Simulation summary

| Crystal | Symmetry | System | Functional | low-frequency dielectric constant |
|---|---|---|---|---|
| magnesium germanium nitride (MgGeN2) | R-3m | +1.6% uniaxial strain along [0001] | PBE | 25.3 |